ωB97M-V//ωB97X-D3(BJ) run on gaseous IrCp(OH2), name: aqua(cyclopentadienyl)iridium finished: weight of Ir-centered 6s orbitals in the fragmented anion's excess-electron orbital = 73 %, weight of C-centered 2p orbitals in the fragmented anion's excess-electron orbital = 5 %, weight of Ir-centered 5d orbitals in the fragmented anion's excess-electron orbital = 4 %, contribution from outside the free atoms' occupied shells to the added electron's orbital in the fragmented anion = 14 %, r_rms of the excess-electron orbital (fragmented anion) = 2.0 Å
r2SCAN+rVV10 run on 4H-SiC(11-20) with H on all other sites, reaction SiHCl(g) → SiHCl* (addition to dangling bonds; one Si atom bonds to the bare site) at a bare Si atom, adjacent C-H group, surface supercell of 1.07 nm² finished: ΔZPE of reaction (separated reactants → product) = 0.09 eV
r2SCAN-D4//ωB97X-D3(BJ) run on gaseous Sn(vinyl)4, name: tetravinyltin (remark: not checked against measurements) finished: first vertical ionization energy = 8.68 eV, IP_ad = 8.19 eV
r2SCAN on HSE06 geometries run on monoclinic HfO2 (P21/c), Fe on Hf's site, charge 0, spin 2, about C1 symmetry, nucleus: O with 1 Fe at 2.06 Å and 3 Hf at 2.17 to 2.42 Å, 2.06 Å from the atom with the most spin (remark: the ground state is unsure; in a test radical the isotropic part was over 25% off the all-electron value) finished: isotropic ¹⁷O hyperfine constant A_iso = -5.63 MHz, ¹⁷O anisotropic hfi parameter (A∥ − a)/2 = 1.34 MHz
PBE0-D3(BJ) run on gaseous BMe2(OiPr) finished: B-C internuclear separation (center-ligand) = 1.570 Å, B-O internuclear separation (center-ligand) = 1.358 Å, IAO atomic charge at the B centre = 0.47 e, Bader charge of the central B atom = 2.12 e
rev-vdW-DF2 run on clean alpha-Al2O3 (0001), ordered monolayer of the carboxylic acid C12H24O3 (R-COOH → RCOO* + H*, R = 11-hydroxyundecyl, H* on a surface anion), 3.41 molecules/nm², 2 per cell (remark: this kind of calculation missed its lab check) finished: height of the monolayer's topmost atom above that of the uncoated surface, excluding hydrogen atoms = 11.8 Å
LAK on r2SCAN geometries run on amorphous InGaZnO4, O atom (bonded to 1 In, 2 Ga and 1 Zn; to 1 In and 2 Ga without the defect; 3.45 Å from the defect) at an O vacancy (charge +2; the missing O was bonded to 2 In and 2 Zn; nearest metals Zn at 2.1 Å, In at 2.3 Å, In at 2.4 Å, Zn at 2.6 Å and Ga at 3.2 Å) (remark: such values missed their lab check; a learned potential made the glass) finished: ¹⁷O quadrupolar coupling constant C_Q = -2.99 MHz
PBEsol run on the Si vacancy on Si-terminated C54 TiSi2(111), ideal cut, with a the shortest axis and c the longest (remark: the same calculation in r2SCAN missed its lab check on pure metals' adatoms; another, rearranged cut of this plane is lower; the path runs obliquely to this direction) finished: Em (∥ [-110]) = 1.31 eV, activation energy for diffusion along [-110] (formation + migration), stoichiometric crystal at 300 °C = 1.86 eV, energy barrier to migration at right angles to [-110] = 1.31 eV, activation energy Q for diffusion transverse to [-110], formation plus migration, at exact stoichiometry and 300 °C = 1.86 eV
LDA run on 5-layer stack of WSe2 in AbA CaC BcB CbC BcB stacking, stacking written from the bottom layer up, anion sites capitalized (remark: not checked against measurements) finished: lattice const. (fixed to the 1L value) = 3.252 Å, electrostatic potential step Δφ across the slab (vacuum above minus below) = 131.6 mV, out-of-plane 2D polarisation (positive upwards) = 1.165 pC/m
DD-r2SCAN run on wurtzite gallium nitride (P6_3mc), Sn-vacancy pair (Sn_Ga–V_Ga), net spin moment: 3 μB for charge +1, 2 μB for charge 0 (remark: the spin is unsure; such values missed their lab check) finished: classical (Franck-Condon) emission energy for radiative electron capture at charge +1 = 1.87 eV, E_opt (vertical), electron photoionization to the conduction band from charge 0 = 3.14 eV, Eem^vert (h⁺ capture, initial q = 0) = 0.55 eV, vertical photoionization energy for hole emission from charge state +1 = 1.82 eV
detailed balance with unit sticking on rev-vdW-DF2 run on AlH2F adsorbed on Al/Ni-terminated NiAl(110) (remark: this method missed its lab check on binding energies) finished: common logarithm of the desorption rate coefficient k_des in s⁻¹ at 200 °C = -3.4, common logarithm of the desorption rate coefficient k_des in s⁻¹ at 300 °C = 0.1, common logarithm of the desorption rate coefficient k_des in s⁻¹ at 400 °C = 2.6
HSE06 run on near-interfacial V_O in an amorphous SiO2/InGaZnO4 bilayer, both layers amorphous, 2.2 Å from interface 1 on the amorphous InGaZnO4 side (remark: one site in one model; a metastable level; the glass itself may hold the carrier; this method missed its lab check) finished: Et − Ev (+1/0), a-InGaZnO4 = 1.87 eV
PBEsol run on Σ51 (117)[1-10] symmetric tilt grain boundary in rock-salt HfN (remark: not checked against measurements; may depend on the cell's size) finished: grain-boundary energy, γGB = 2.342 J/m^2
r2SCAN+rVV10 with PBEsol's Born charges and ε∞ run on a (110) superlattice of rutile TiO2 and ZrO2, 2 and 2 cation planes in turn, stress-free, space group P-1, the ideal rutile cell's axes a ≤ b, single domain at 0 K and fixed strain (remark: this method missed its lab check; undoped rutile TiO2 comes out much too soft) finished: static relative permittivity εr (lowest principal value) = 25.1, intermediate principal static dielectric constant = 50.9, ε_static (largest eigenvalue) = 77.1
transition-state theory on rev-vdW-DF2//r2SCAN+rVV10 run on amorphous SiO2 with 4.1 OH per nm², reaction [C2H3O2]* + Mo(cht)(CO)3 → [C2H3O2]Mo(cht)(CO)2* + CO (Mo(cht)(CO)3 = tricarbonyl(cycloheptatriene)molybdenum) at a full inhibitor layer of acetic acid (bound by AcOH + OH* → C2H3O2* + H2O; 3.4 per nm²), 1.45 nm² cell, gas at 10 Pa (remark: not checked against measurements; an unconfirmed saddle; one patch of a glass that a learned potential made; the slab has a lower form; with estimated vibrations) finished: kB T² d ln k/dT for the reaction from the adsorbed state at 250 °C = 1.51 eV, log k (base 10, k in s⁻¹) for the surface reaction from the adsorbed state at 250 °C = -1.4, log10 of the back-reaction rate constant in s⁻¹ at 250 °C = 8.4, log10 of the reaction probability at 250 °C = -14.3
r2SCAN run on magnesium at the coincidence-lattice interface of molybdenum (110) with the (0001) face of β-phase Si3N4, A = 1.05 nm² per solute, coincidence lattice of 15:2 surface meshes, azimuthal rotation 19.5°, Si3N4 strained by 3.6% and 1.5% (remark: this method missed its lab check; an idealized interface, with no sites tried inside the Si3N4; the fracture surfaces are metastable) finished: free-surface minus interface segregation energy per solute atom (Rice-Wang, negative = embrittling), with the solute on the Mo fracture surface = 0.14 eV, Δ(2γ_int), solute on the Mo fracture surface = 0.02 J/m^2
PBEsol run on Σ3 (111)[1-10] symmetric tilt grain boundary in diamond-cubic Ge (remark: not checked against measurements; may not be converged) finished: work of separation of the interface = 2.50 J/m^2
ωB97X-D3(BJ) run on ligand-exchange intermediate for Al(CH3)2Cl(g) + BH3(g) → AlH(CH3)Cl(g) + BH2CH3(g), singlet state, old and new bonds both present finished: length of the Al–C bond that is cleaved in the reaction = 2.15 Å, Mayer bond order of the reaction's scissile Al–C bond = 0.45, length of the B–H bond that is cleaved in the reaction = 1.29 Å, Mayer bond order of the reaction's scissile B–H bond = 0.52, Al–H separation for the bond created by the reaction = 1.73 Å, Mayer bond order for the aluminum–hydrogen bond established in the course of the reaction = 0.44
r2SCAN run on Σ35 (513)[11-2] symmetric tilt grain boundary in rock-salt TaC (remark: not checked against measurements) finished: grain-boundary energy γGB = 2.34 J/m^2, area-normalised excess volume = 0.24 Å
r2SCAN+rVV10 run on normally bonded Si-Si pair near the interface between SiO2 and the (001) face of Si0.75Ge0.25 constrained to the Si in-plane lattice parameter, 1.6 Å into the Si0.75Ge0.25 from interface 1, total charge 0, reaction: among the atoms of Si-Si + H2O, a step that breaks Si-Si and O-H and forms Si-O, Si-H and Si-O (remark: one path at one site in one model; a more direct path may be much lower; not checked against measurements) finished: barrier for the forward reaction = 2.28 eV, reverse activation energy = 2.02 eV
PBEsol ΔSCF on r2SCAN+rVV10 geometries run on adsorbate-free cubic-phase TaN(100) with structural distortion, surface Ta atom (bonded to 5 N, and to C of the adsorbate; 0.6 Å below the adsorbate-free surface's top heavy atom; one of 2 alike) beside intact adsorbed hexafluoroacetylacetone (enol), coverage = 0.65/nm2 (remark: its lab check passed, but had no case like this; the thin slab distorts; the surface is metastable, as it has a lower form; the slab is probably too thin, so it may be 0.4 eV off) finished: Ta 4f7/2 core-level shift with respect to the substrate line = -0.28 eV
r2SCAN run on interstitial H in a non-crystalline In-Ga-Zn mixed oxide (In:Ga:Zn = 1:4:1 by moles of metal), q = +1, hydroxyl site: O coordinated by In (2.16 Å), In (2.45 Å), next O 2.42 Å away from H (remark: a learned potential made the glass; this method's wavenumbers just missed their lab check) finished: harmonic O–H stretch wavenumber = 3676 cm⁻¹, bond length d(O-H) = 0.970 Å, QTAIM charge of H = 0.58 e
PBEsol run on molybdenum disilicide, [1-11]-oriented step edge on the (110) face, C11b structure, unreconstructed, one layer high, from the vicinal (2 1 -1) surface with terraces 5.9 Å wide, second lowest-energy edge termination in PBEsol at midway chemical potentials, whose least coordinated atom is Si with 5 neighbours, with 1 more Si atom per period than the crystal and its terraces would have, for the Si atom with 8 neighbours within 3.13 Å finished: atomic shift from the bulk-truncated position perpendicular to the vicinal plane (positive toward the vacuum) = -0.05 Å, mean bond strain with respect to the bulk crystal = -0.6 %
r2SCAN run on RuAl (Pm-3m), Al on Ru's site paired with one Ru vacancy (remark: this method missed its lab check on diffusion in compounds; uses lower magnetic states in which it wasn't relaxed) finished: migration energy = 2.36 eV, diffusion activation energy Q, E_f + Em, stoichiometric composition at 300 °C = 4.66 eV
HSE06//r2SCAN+rVV10 run on β-Si3N4(10-10) (clean starting surface, Cl(ads) surface density 4.5 nm⁻²), lateral cell area of 1.32 nm² (remark: a rebuilt layer, which a real surface needn't reach) finished: vacuum level offset between the modified and unmodified surfaces (modified minus unmodified), referenced to the bulk-like region of the slab = 0.20 eV
ωB97M-V//ωB97X-D3(BJ) run on gaseous Mo(NCMe), name: (acetonitrile)molybdenum (remark: not checked against measurements; spin-contaminated) finished: vertical electron affinity (VEA) = 0.62 eV
LAK on r2SCAN geometries run on F-43m 3C-SiC with 0.926% Ge occupancy of the C site (4.5×10²⁰ cm⁻³), periodically doped with neutral impurities, r2SCAN cell parameters from before doping, excluding SOC (remark: not checked against measurements) finished: number of free carriers each dopant contributes to the host bands = 0.00
ωB97M-V without VV10//ωB97X-D3(BJ) run on gaseous Mo(NtBu)2(NMe2), name: bis(tert-butylimido)(dimethylamido)molybdenum (remark: not checked against measurements) finished: static electronic polarizability (αxx + αyy + αzz)/3 = 30.6 Å3
PBEsol run on iridium (Fm-3m), substitutional Ag on the Ir site at the 1/2⟨110⟩ edge dislocation, 1/2⟨110⟩(111) slip system, dislocation line along ⟨112⟩, one defect every 9.4 Å along the dislocation finished: distance between Ag and its closest neighboring atom in the bulk = 2.74 Å, Löwdin partial charge of Ag in bulk material = 0.51 e
r2SCAN run on tantalum hemicarbide (P-3m1), Ag in solid solution, chemical potentials bounded by the elemental phases or spontaneous vacancy formation, competing compounds not considered (remark: this method missed its lab check) finished: Ta-rich equilibrium activation enthalpy of diffusion via V_Ta, with its most stable site as the zero of energy = 8.03 eV, C-rich equilibrium activation enthalpy of diffusion via V_Ta, with its most stable site as the zero of energy = 6.93 eV
scalar-relativistic ωB97M-V run on isolated Mg⁰–Sb⁰ atom pair, pair energy minus the sum of the isolated-atom energies, lowest state found (remark: not checked against measurements) finished: two-body interaction energy at 2 Å separation = 2.311 eV, two-body interaction energy at 2.2 Å separation = 0.724 eV, two-body interaction energy at 2.4 Å separation = 0.078 eV, two-body interaction energy at 2.6 Å separation = -0.212 eV
rev-vdW-DF2 run on CH adsorbed on Rh(111) precovered with 2.0 CN per nm², 1.01 nm² cell finished: adsorbate net charge from Bader charge analysis = -0.26 e, work function change upon adsorption, ΔΦ = -0.16 eV, harmonic ν_max of the adsorbate = 2961 cm⁻¹